Calculated properties

Compound & Space group & System & Method & Remark & Result & lab value \\
\hline
AgAlTe2 & - & (010) thin film, slab thickness ca. 9 Å, Miller indices {110} in the underlying cubic lattice, Se substitution at the outermost Te positions & DFT-HSE06 & - & electron affinity (EA) 4.10 eV & - \\
Mg2AgO6I & R3 & neutral antisite I on the Mg sublattice (I_{Mg}) (site 1 of 2), 40 atoms per supercell, pure elements as reference & DFT-PBEsol & - & formation energy 6.88 eV & - \\
NbNi5 & P-1 & - & DFT-r2SCAN & - & volume per atom 11.5 Å3/atom & - \\
CsZnAs & C2/m & Sn dopant on an As site (Sn_{As}), substitution level 1/12 & DFT-r2SCAN & - & computed largest energy gap near the Fermi level 0.991 eV; computed ε(lowest unoccupied) − ε(highest occupied) 0.000 eV & - \\
Li5CuO4 & - & (100) thin film, around 10 Å in thickness, indices relative to the ordered structure's axes & HISS & - & valence band maximum below the vacuum level 5.82 eV & - \\
Pt4Cu5 & I4/mmm & (001) surface, 7.6 Å film & MEAM (force field) & - & γ_surf 1.87 J/m2 & - \\
CaPtZn2 & R3m & (11-20) surface, 6.5 Å film & DFT-PBEsol & - & DOS within ~0.2 eV of EF 0.427 states/eV per atom & - \\
V2Sn & I4/mmm & (101) surface, 15.2 Å film & DFT-PBEsol & - & γ_surf 2.16 J/m2 & - \\
Ti3Pt2NiSi3 & Imm2 & - & DFT-PBEsol & doubtful & directionally averaged hole effective mass (harmonic mean) 1.390 m_0 & - \\
KNa2YBr6 & R3 & - & DFT-r2SCAN & doubtful & directionally averaged hole effective mass (harmonic mean) 6.489 m_0 & - \\
AgInSbS4 & Imma & - & DFT-HSE06 & - & DOS within ~0.4 eV of EF 0.285 states/eV per atom & - \\
Ba2YZrO6 & C2/m & neutral O vacancy (V_{O}) (4-fold site), 30-atom supercell & DFT-HSE06 & - & DOS within ~0.4 eV of EF 0.493 states/eV per atom & - \\
Mo3S3Se2Te & P3m1 & neutral S vacancy (site 2 of 3), 36-atom cell & BEEF-vdW & doubtful & net spin magnetisation per cell 0.249 μB; max. atomic spin moment ms 0.082 μB & - \\
Ge2Si5C5 & P3m1 & - & r²SCAN+rVV10 & - & DOS within ~0.4 eV of EF 0.100 states/eV per atom & - \\
AgInTe2 & I-42d & Cd dopant on an In site (Cd_{In}), substitution level 1/8 & DFT-r2SCAN & - & average nearest-neighbor distance at the 4-coordinate dopant site 2.825 Å; per-atom volume change ΔV/V0 -0.510 % & - \\
MgIn6Sn2(10-11) surface & P-3m1 & 8.2 Å thick layer & DFT (LDA) & doubtful & DOS within ~0.2 eV of EF 0.422 states/eV per atom & - \\
WMoS2Te2 & R3m & Bi dopant on a S site (Bi_{S}) (next to 3 Mo), substitution level 1/8 & DFT-HSE06 & - & computed ε(lowest unoccupied) − ε(highest occupied) 0.000 eV & - \\
Y8Si5As & I-4 & neutral Si vacancy (V_{Si}) (site 1 of 2), 28-atom supercell & DFT-r2SCAN & - & mean radial shift ⟨Δr⟩ of the defect's first neighbours (negative if inward) 0.039 Å; greatest distance moved by any host atom 0.137 Å & - \\
Mo6C5 & C2/m & - & DFT-r2SCAN & - & avg. distance from Mo to its 5 NNs 2.156 Å & - \\
NiTeO4 & Imma & - & DFT-r2SCAN & not the ground state & volume per atom 13.0 Å3/atom & - \\
NaAuPbSe2 & P-1 & neutral Se self-interstitial (Se_{i}), 30 atoms per supercell, pure elements as reference & BLYP & doubtful: it includes the strain energy of another functional's geometry & formation energy 1.55 eV & - \\
V5Cr4Zn & P4/mmm & (101) surface, 5.7 Å film & DFT (LDA) & - & DOS within ~0.2 eV of EF 1.266 states/eV per atom & - \\
geikielite (MgTiO3) & R-3 & - & DFT-HSE06 & - & a-axis lattice constant 5.043 Å; lattice constant c 13.87 Å & a = 5.052, c = 13.893 Å (ilmenite, 298 K) \\
rutile GeO2 & P42/mnm & - & DFT-HSE06 & - & computed largest energy gap near the Fermi level 3.820 eV; computed ε(lowest unoccupied) − ε(highest occupied) 3.820 eV & band gap = 4.68 eV (rutile) \\
HfNiP & P63/mmc & - & HSEsol & - & DOS within ~0.2 eV of EF 0.374 states/eV per atom & - \\
Ca3Pd4Sn2(010) surface & C2/m & 6.8 Å thick layer & vdW-DF2 & doubtful: it includes the strain energy of another functional's geometry & γ_surf 0.71 J/m2 & - \\
Ba2IrGaN & P4/mmm & - & DFT-PBEsol & - & enthalpy of formation -0.47 eV per atom & - \\
Pt3AuZn2 & P4/mmm & neutral Pt vacancy (V_{Pt}) (next to 4 Pt and 8 Zn), 24-atom supercell & DFT-PBEsol & - & DOS within ~0.4 eV of EF 0.344 states/eV per atom & - \\
LaRh2SbAs & P4/nmm & - & r²SCAN+rVV10 & - & computed band gap Eg 0.00 eV & - \\
MgZn4Se4Te & Imm2 & - & DFT-PBEsol & - & polycrystalline shear wave velocity 2.184 km/s; Debye characteristic temperature from elastic data 251.7 K & - \\
Ba5SnS6(010) surface & C2/m & 19.9 Å thick layer & DFT (LDA) & - & electron affinity (EA) 1.55 eV & - \\
TaNbAsP & Cc & Ge dopant on an As site (Ge_{As}) (site 1 of 2), substitution level 1/8 & DFT-PBEsol & - & energy of substitution 0.92 eV & - \\